{"formula": "ZrTiO4 (zirconium titanate)", "sg": "C2/m, no. 12", "experiment": "ZrTiO4 (Pbcn): formation enthalpy -2024.1 kJ/mol (298 K)", "xc": "PBE", "remark": "doubtful: it includes the strain energy of another functional's geometry", "heat of formation [eV per atom]": -3.21}